DFT results

PtGe2, (110) film, ~11 Å thick, outermost Pt replaced by Pd by HSE06 => D(E) averaged from about 0.2 eV below to about 0.2 eV above E_F 0.252 states/eV per atom
(10-10)-oriented W2Co3Ni3 surface (space group R32), 9.7 Å slab by HISS => D(E) averaged from about 0.2 eV below to about 0.2 eV above E_F 0.341 states/eV per atom
(110)-oriented ZrIrCuAl surface (space group F-43m), 8.9 Å slab by WC => D(E) averaged from about 0.2 eV below to about 0.2 eV above E_F 0.610 states/eV per atom
(001)-oriented MoRu6Al5 surface (space group Immm), 6.3 Å slab by vdW-DF3-opt2 => D(E) averaged from about 0.2 eV below to about 0.2 eV above E_F 0.784 states/eV per atom
Ti5MoCu2 (space group I4/mmm) by r2SCAN+SOC => D(E) averaged from about 0.2 eV below to about 0.2 eV above E_F 1.258 states/eV per atom
Ni3AsS (space group Pmc21) by PBEsol => D(E) averaged from about 0.2 eV below to about 0.2 eV above E_F 0.701 states/eV per atom, modulus of rigidity (Hill average) 23.59 GPa, Hill-averaged Young's modulus 67.08 GPa, Hill-averaged Poisson ratio 0.422, v_L (polycrystal) 5.004 km/s, transverse elastic wave velocity in the polycrystal 1.839 km/s
HfNbAg, (100) film, ~8 Å thick, outermost Ag replaced by Au by vdW-DF-cx => D(E) averaged from about 0.2 eV below to about 0.2 eV above E_F 0.813 states/eV per atom
(100)-oriented RhAgTe4 surface (space group P2/m), 5.1 Å slab by r2SCAN => D(E) averaged from about 0.2 eV below to about 0.2 eV above E_F 0.767 states/eV per atom
RhIn2, (10-10) film, ~13 Å thick, outermost In replaced by Ga by HSE12s => D(E) averaged from about 0.2 eV below to about 0.2 eV above E_F 0.382 states/eV per atom
(101)-oriented TiV3 surface (space group P4/nmm), 8.7 Å slab by HSE06 => D(E) averaged from about 0.2 eV below to about 0.2 eV above E_F 0.831 states/eV per atom
Ti2Nb2In, (010) film, roughly 11 angstroms thick, using the ordered phase's crystallographic axes by PBEsol => D(E) averaged from about 0.2 eV below to about 0.2 eV above E_F 1.259 states/eV per atom
(100)-oriented Ti2Mo3 surface (space group C2/m), 19.0 Å slab by r2SCAN => D(E) averaged from about 0.2 eV below to about 0.2 eV above E_F 0.982 states/eV per atom